First-principles data

ordered In<sub>0.5</sub>Al<sub>0.5</sub>S(100) surface (I4/mcm, #140), 11.7 Å film by PET-MAD-S 1.6 (machine-learned potential) -> surface formation energy 0.15 J m⁻²
Ni<sub>3</sub>AgSn<sub>2</sub>Bi(010) surface (Cm, #8), 8.3 Å film by r²SCAN -> surface formation energy 0.93 J m⁻²
TiNi<sub>5</sub>(010) surface (Cmmm, #65), 10.5 Å film by EAM (force field) -> surface formation energy 1.84 J m⁻²
ordered Ba<sub>0.5</sub>Sr<sub>0.5</sub>Al(110) surface (Cmcm, #63), 8.8 Å film by GGA-PBEsol -> surface formation energy 0.67 J m⁻²
BaScAuS<sub>3</sub>(010) surface (P2<sub>1</sub>/m, #11), 9.8 Å film by r²SCAN+rVV10 (remark: doubtful: it includes the strain energy of another functional's geometry) -> surface formation energy 0.66 J m⁻²
Ni2PtF8 (C2/m), (110) surface, 10.8 Å film by PET-OMat-S (machine-learned potential) (remark: not the ground state) -> surface formation energy 0.97 J m⁻²
perovskite NaOsO<sub>3</sub>(100) surface, 5.4 Å film by HSE (remark: doubtful: it includes the strain energy of another functional's geometry) -> surface formation energy 1.01 J m⁻²
Ti<sub>4</sub>N<sub>5</sub>(100) surface (I4/m, #87), 9.9 Å film by GGA-PBEsol -> surface formation energy 1.62 J m⁻²
BaLaPd2Ga2 (P-3m1), (11-20) surface, 6.8 Å film by MACE-MPA-0 (machine-learned potential) -> surface formation energy 0.75 J m⁻²
NbMoRuC(11-20) surface (P-6m2, #187), 4.5 Å film by r²SCAN+D3(BJ)-ATM -> surface formation energy 2.97 J m⁻²
CdZn<sub>2</sub>S<sub>2</sub>Se(10-10) surface (P6<sub>3</sub>mc, #186), 3.4 Å film by r²SCAN -> surface formation energy 0.32 J m⁻²
KICl<sub>2</sub>(11-20) surface (P6<sub>3</sub>/mmc, #194), 12.5 Å film by SCAN+rVV10 (remark: doubtful: it includes the strain energy of another functional's geometry) -> surface formation energy 0.14 J m⁻²
KNaGdTaO5 (P4/nmm), (100) surface, 11.3 Å film by GGA-PBEsol -> surface formation energy 0.72 J m⁻²
Al<sub>2</sub>BP<sub>3</sub>(100) surface (Imm2, #44), 5.4 Å film by r²SCAN -> surface formation energy 1.08 J m⁻²
Zr<sub>4</sub>SnPN<sub>2</sub>(11-20) surface (P-6m2, #187), 8.3 Å film by HSE12s (remark: doubtful: it includes the strain energy of another functional's geometry) -> surface formation energy 1.77 J m⁻²
Ti<sub>2</sub>CO(110) surface (I4<sub>1</sub>/amd, #141), 9.0 Å film by GGA-PBEsol -> surface formation energy 2.84 J m⁻²